Computed values

HSE gives Mg<sub>5</sub>Si<sub>2</sub>N<sub>6</sub> in C222, no. 21 a computed smallest direct band-gap energy E<sub>g</sub>,dir of 3.61 eV, a calculated density of 3.20 g/cm^3 and a decomposition energy ΔE<sub>d</sub> (compound minus competing phases) of 403 meV atom⁻¹.

HSE predicts that rippite (KNbSi<sub>2</sub>O<sub>7</sub>) has a computed smallest direct band-gap energy E<sub>g</sub>,dir of 5.31 eV and a computed band gap with SOC of 5.27 eV.

HSE predicts that chalcopyrite cadmium germanium diarsenide in I-42d, no. 122 has a computed smallest direct band-gap energy E<sub>g</sub>,dir of 0.44 eV. Experiment gives CdGeAs2 (I-42d) a band gap of 0.55 eV (chalcopyrite).

HSE gives Hg2Ga4GeSiP8 in P2 a computed smallest direct band-gap energy E<sub>g</sub>,dir of 1.47 eV, a computed band gap with SOC of 1.26 eV, a calculated density of 5.07 g/cm^3 and a decomposition energy ΔE<sub>d</sub> (compound minus competing phases) of 31 meV atom⁻¹.

HSE gives Zn<sub>4</sub>Ge<sub>3</sub>Se<sub>10</sub> in I-42d, no. 122 a computed smallest direct band-gap energy E<sub>g</sub>,dir of 1.73 eV.

HSE gives Be<sub>7</sub>C<sub>2</sub>N<sub>2</sub> in P-4m2, no. 115 a computed smallest direct band-gap energy E<sub>g</sub>,dir of 2.78 eV, a calculated density of 2.58 g/cm^3 and a decomposition energy ΔE<sub>d</sub> (compound minus competing phases) of 90 meV atom⁻¹.

r2SCANh predicts that NaYVWO<sub>6</sub> in P2<sub>1</sub>, no. 4 has a computed smallest direct band-gap energy E<sub>g</sub>,dir of 1.59 eV, a computed band gap with SOC of 1.43 eV, a calculated density of 6.42 g/cm^3 and a decomposition energy ΔE<sub>d</sub> (compound minus competing phases) of 13 meV atom⁻¹.

r2SCAN+U gives manganese metatitanate-II a computed smallest direct band-gap energy E<sub>g</sub>,dir of 2.43 eV.

HSE gives Ta<sub>2</sub>Pt<sub>2</sub>InGa in P-4m2, no. 115 a computed smallest direct band-gap energy E<sub>g</sub>,dir of 1.49 eV.

HSE predicts that MgAl3NOF12 in Pmm2 has a computed smallest direct band-gap energy E<sub>g</sub>,dir of 5.56 eV.

HSE gives KAgTa<sub>2</sub>Si<sub>4</sub>O<sub>14</sub> in P2<sub>1</sub>, no. 4 a computed smallest direct band-gap energy E<sub>g</sub>,dir of 5.31 eV and a computed band gap with SOC of 5.06 eV.

HSE predicts that YCuZnAs2 in P3m1 has a computed smallest direct band-gap energy E<sub>g</sub>,dir of 1.17 eV.

r2SCAN+U predicts that Li<sub>2</sub>VO<sub>3</sub> in C2/c, no. 15 has a computed smallest direct band-gap energy E<sub>g</sub>,dir of 1.71 eV.

HSE predicts that MgTiWO<sub>6</sub> in R3, no. 146 has a computed smallest direct band-gap energy E<sub>g</sub>,dir of 4.55 eV and a computed band gap with SOC of 4.35 eV.

r2SCANh gives Si<sub>27</sub>As<sub>4</sub> in I-43m, no. 217 a computed smallest direct band-gap energy E<sub>g</sub>,dir of 1.22 eV, a calculated density of 2.76 g/cm^3 and a decomposition energy ΔE<sub>d</sub> (compound minus competing phases) of 24 meV atom⁻¹.

r2SCAN+U predicts that Cu<sub>2</sub>HfTa<sub>2</sub>WO<sub>11</sub> in C2/c, no. 15 has a computed smallest direct band-gap energy E<sub>g</sub>,dir of 2.07 eV.